Computed values

Within r²SCAN+U, K2MnU3O11 (R-3c) is found to have a Curie temperature of 7.4 K, a mean field temperature of 10 K, a Curie Weiss temperature of 10 K, a magnon bandwidth of 2.1 meV, a spin wave stiffness of 7.1 meV Å² and an exchange stiffness of 0.06 pJ/m.